Simulation summary

| compound | space group | system | functional | E$_{vac}$ − E$_{F}$ [eV] |
|---|---|---|---|---|
| (11$\bar{1}$)-oriented YBC surface | C2/m | - | DFT (r2SCAN) | 3.0 |
| Hf2Sn | Pnma | (011) surface | r2SCAN+rVV10 | 4.2 |